Calculated properties

MACE-MPA-0 (machine-learned potential) gives TiAl$_{2}$BaO$_{6}$ (space group R$\bar{3}$) (R$\bar{3}$ chemical order, 67% hetero-pairs) a volume of 14.0 Å³/atom.